Calculated properties

amorphous Mg45Si40Ta15 oxynitride with 8% N; r2SCAN meta-GGA (remark: a learned potential made the glass); formation energy: -2.769 eV/atom
amorphous silicon lanthanum scandium oxynitride (La/(Si+La+Sc) = 0.29, Sc/(Si+La+Sc) = 0.22, N/(N+O) = 0.12); r2SCAN meta-GGA (remark: a learned potential made the glass); formation energy: -3.111 eV/atom
amorphous silicon strontium tantalum oxynitride (Sr/(Si+Sr+Ta) = 0.29, Ta/(Si+Sr+Ta) = 0.17, N/(N+O) = 0.35); r2SCAN meta-GGA (remark: a learned potential made the glass); formation energy: -2.339 eV/atom
amorphous La51Si34Al9Sc6 oxide; r2SCAN meta-GGA (remark: a learned potential made the glass); formation energy: -3.425 eV/atom
amorphous silicon lanthanum oxynitride (La/(Si+La) = 0.09, N/(N+O) = 0.06); r2SCAN meta-GGA (remark: a learned potential made the glass); formation energy: -2.834 eV/atom
a-Ge0.23Si0.16As0.07Se0.297S0.243; r2SCAN+D3 (remark: a learned potential made the glass); formation energy: -0.290 eV/atom
amorphous Si58La42 oxide; r2SCAN meta-GGA (remark: a learned potential made the glass); formation energy: -3.285 eV/atom
a-Si0.09Sb0.12Se0.79; r2SCAN+D3 (remark: a learned potential made the glass); formation energy: -0.119 eV/atom
a-Ge0.33Si0.19Se0.48; r2SCAN+D3 (remark: a learned potential made the glass); formation energy: -0.150 eV/atom
amorphous silicon aluminum oxynitride (Al/(Si+Al) = 0.41, N/(N+O) = 0.22); r2SCAN meta-GGA (remark: a learned potential made the glass); formation energy: -2.510 eV/atom
a-Ge0.21Sb0.18Se0.61; r2SCAN+D3 (remark: a learned potential made the glass); formation energy: -0.185 eV/atom
amorphous silicon aluminum oxynitride (Al/(Si+Al) = 0.37, N/(N+O) = 0.1); r2SCAN meta-GGA (remark: a learned potential made the glass); formation energy: -2.751 eV/atom
amorphous Sb14Ga10Te59.3Se16.7; r2SCAN+D3 (remark: a learned potential made the glass); formation energy: -0.088 eV/atom
a-Si0.78Al0.08La0.08Ti0.06O1.92; r2SCAN meta-GGA (remark: a learned potential made the glass); formation energy: -3.011 eV/atom
a-Ge0.32Se0.449S0.231; r2SCAN+D3 (remark: a learned potential made the glass); formation energy: -0.217 eV/atom
a-Si0.16Sb0.21Te0.567Se0.063; r2SCAN+D3 (remark: a learned potential made the glass); formation energy: -0.027 eV/atom